Simulation summary

[MACE-MPA-0 (machine-learned potential)] Na3Li2SbO5 (Cm, no. 8): speed of sound (shear waves, polycrystal) = 3.355 km/s, Θ_D (elastic) = 476.9 K
[vdW-DF3-opt2] La8Sb5Te (I-4): DOS within ~0.4 eV of E_F = 0.940 states/eV per atom
[r²SCAN] Pd6Ga8Al (R-3): volume = 16 A^3/atom
[HSE] SrZnO2 (Cmcm, no. 63): calculated density = 5.548 g/cm3, avg. NN distance r_NN = 2.122 Å, a = 3.342 Å, unit-cell edge length b = 11.39 Å, cell parameter along the c axis = 5.816 Å, average distance from Sr to its 6 nearest neighbors = 2.588 Å
[HSE] RbTlS5 (Cm, no. 8), Cl_S defect (site 3 of 3), 1-in-20 replacement: a = 11.35 Å, unit-cell edge length b = 9.099 Å, cell parameter along the c axis = 4.622 Å, atomic volume change ΔΩ/Ω_0 = 2.817 %
[r²SCAN] CdZn3Se4 (Pmm2, no. 25), neutral Va_Zn defect (site 1 of 2), simulation box of 32 atoms (remark: doubtful: the moment doesn't fit the electron count, so bands are partly filled on this k-mesh): total spin magnetic moment of the cell = 0.889 μB, largest atomic spin magnetic moment = 0.171 μB
[HSE] Ba3Se2Po (P-3m1, no. 164), (11-20) facet, film 9.5 angstroms in thickness: E_vac − E_VBM = 4.3 eV
[GGA-PBEsol] TiAg4 (I4/m, no. 87), (100) facet, film 9.6 angstroms in thickness: DOS within ~0.2 eV of E_F = 0.760 states/eV per atom